r2SCAN meta-GGA run on K2Na3OsO6 [C2/m] finished: largest spin magnetic moment in an atom-centered sphere = 0.40 Bohr magnetons